| crystal | symmetry | case | functional | remark | result |
|---|---|---|---|---|---|
| p(2×2) asymmetric-dimer model of clean Ge(100) | - | one impact of a neutral 25 eV Ar atom, incident along the normal, on a line that passes 1.00 Å from Ge 1.6 Å below the top and 1.57 Å from Ge 3.0 Å below the top, slab at 0 K | r2SCAN molecular dynamics | one trajectory, not a mean | kinetic energy of the atoms that stay (at the run's end, after 544 fs) 5.79 eV; gain in potential energy (at the run's end, after 544 fs) 10.35 eV; energy carried off by the damping that stands for the surrounding solid (at the run's end, after 544 fs) 6.34 eV |
| monoclinic ZrO2 | P21/c | C on O's site next to N on O's site, charge +3, on the O site with 3 Zr at 2.05 to 2.16 Å, atom: C with 1 N at 1.18 Å and 2 Zr at 2.45 to 2.49 Å, part of the defect | r2SCAN ΔSCF | such values missed their lab check | initial-state part of the C 1s shift (relative to interstitial C at charge +4) -4.62 eV |
| Ir(C2H4)2 adsorbed on Ir(100) | - | - | RPBE//rev-vdW-DF2 | the same calculation in rev-vdW-DF2 missed its lab check; a bond is so stretched that an adsorbate may be little more than its pieces | formation energy (against Ir(s), CH4(g) and H2(g)) 3.57 eV |
| GaN (P63mc) with Hg on 6.25% of the Ga sites (2.7×10²¹ cm⁻³) | - | periodic array of neutral dopants, at the undoped r2SCAN lattice, no spin-orbit coupling | r2SCAN meta-GGA | not checked against measurements; the valence band edge is ill-defined | calculated mean energy of the second-lowest minority-spin impurity band in the gap (above the valence band edge) 0.60 eV; calculated bottom of the second-lowest minority-spin impurity band in the gap (above the valence band edge) 0.22 eV; calculated top of the second-lowest minority-spin impurity band in the gap (above the valence band edge) 0.85 eV; filling of the second-lowest minority-spin impurity band in the gap 15 %; share on Hg of the second-lowest minority-spin impurity band in the gap 20 %; share on Hg's neighbors of the second-lowest minority-spin impurity band in the gap 63 % |
| C substituting for O, with H added, near the a-HfO₂/a-InGaZnO₄ interface | - | 0.9 Å into the amorphous InGaZnO4 from interface 1 | r2SCAN meta-GGA | one site in one model; the passivant doesn't stay bonded at the defect; its depth differs with its charge; this method missed its lab check | O-H bond length (charge state +7) 0.986 Å; harmonic O-H stretch wavenumber (charge state +7) 3279 cm-1; anharmonic O-H stretch wavenumber (charge state +7) 2968 cm-1; harmonic O-D stretch wavenumber (charge state +7) 2387 cm-1; anharmonic O-D stretch wavenumber (charge state +7) 2224 cm-1 |
| diplatinum silicide | I4/mmm, tetragonal | freestanding 0.7 nm (001) film, 5 atomic layers, both faces Si-terminated | PBEsol on rescaled r2SCAN geometries | this method missed its lab check on elements' work functions | work function 4.96 eV |
| gallium zinc oxide (amorphous, 2 Ga per 1 Zn) | - | O atom (neighbours Ga at 1.84 Å (which has 4 O), Ga at 1.87 Å (4 O), Zn at 2.06 Å (2 O); 3.32 Å from the defect) at an O vacancy (charge 0; the missing O was bonded to 2 Ga and 2 Zn; nearest metals Zn at 1.6 Å, Zn at 1.6 Å, Ga at 1.9 Å, Ga at 2.5 Å and Ga at 3.5 Å) | LAK on r2SCAN geometries | such values missed their lab check; a learned potential made the glass | quadrupole coupling C_Q of ¹⁷O 5.21 MHz; field-gradient asymmetry η 0.85 |
| interstitial Zn in amorphous Ru₄₆W₂₈N₂₆ | - | relaxed from the largest voids, mean over sites | r2SCAN meta-GGA | a learned potential made the glass | Bader charge of Zn (at the easiest hop's saddle) 0.56 e; Bader volume of Zn (at the easiest hop's saddle) 11.4 Å³; magnetic moment of Zn (at the easiest hop's saddle) 0 μB; distance from Zn to its nearest atom (at the easiest hop's saddle) 2.13 Å |